When tetragonal Ag8Sb in I4/mmm, No. 139 is calculated with DFT-r2SCAN, the elastic modulus c11 is 138 GPa, the elastic modulus c12 is 63.9 GPa, the elastic modulus c13 is 85.5 GPa, the elastic modulus c33 is 114 GPa, the elastic modulus c44 is 35.1 GPa and the elastic modulus c66 is 9.2 GPa. When orthorhombic Y3GaTe2 in Immm, No. 71 is calculated with r²SCAN+rVV10, the elastic modulus c44 is 30.7 GPa, the elastic modulus c55 is 64.8 GPa and the elastic modulus c66 is 25.6 GPa. When Na2BaSi4 in Ima2 is calculated with DFT-r2SCAN, the elastic modulus c11 is 48.9 GPa, the elastic modulus c12 is 20.0 GPa, the elastic modulus c13 is 20.7 GPa, the elastic modulus c22 is 43.0 GPa, the elastic modulus c23 is 17.4 GPa and the elastic modulus c33 is 49.7 GPa. When monoclinic Ba7MnFe6F34 in C2/m, No. 12 is calculated with r²SCAN+U, the elastic modulus c11 is 98.5 GPa, the elastic modulus c12 is 45.5 GPa, the elastic modulus c13 is 37.6 GPa, the elastic modulus c22 is 88.7 GPa, the elastic modulus c23 is 37.2 GPa and the elastic modulus c33 is 87.1 GPa. When tetragonal CaCr2Al10 in P4/nmm, No. 129 is calculated with DFT-r2SCAN, the elastic modulus c11 is 158 GPa, the elastic modulus c12 is 52.0 GPa, the elastic modulus c13 is 40.9 GPa, the elastic modulus c33 is 168 GPa, the elastic modulus c44 is 61.3 GPa and the elastic modulus c66 is 69.3 GPa. We ran DFT-r2SCAN on monoclinic Mg3In8 in C2/m, No. 12 and found that its elastic modulus c11 is 56.7 GPa, its elastic modulus c12 is 38.9 GPa, its elastic modulus c13 is 40.9 GPa, its elastic modulus c22 is 54.9 GPa, its elastic modulus c23 is 38.8 GPa and its elastic modulus c33 is 55.6 GPa. When Y2Mo2O7 in I41/a is calculated with r²SCAN+U, the elastic modulus c16 is -0.8 GPa. We ran DFT-r2SCAN on monoclinic yttrium pyrogermanate (Y2Ge2O7) in C2/m, No. 12 and found that its elastic modulus c11 is 256 GPa, its elastic modulus c12 is 93.8 GPa, its elastic modulus c13 is 106 GPa, its elastic modulus c22 is 168 GPa, its elastic modulus c23 is 110 GPa and its elastic modulus c33 is 187 GPa.